Computed values

formula	method	remark	dissociation enthalpy at 298 K [kJ/mol]	reaction entropy at 298 K and 1 bar [J/(mol K)]
gas-phase reaction [Ca(NMe2)2]2 → 2 Ca(NMe2)2	PBE0-D3(BJ)	not checked against measurements	265.6	188